Crystal; Space group; System; Functional; Result
C; Fd-3m; (111) surface, 10.3 Å film, hydrogen-capped; HSE03; ionization energy 4.0 eV
CSi2; C2/m; (010) surface, 9.7 Å film; DFT-LDA; density of states within about 0.2 eV of the Fermi energy 0.232 states/eV per atom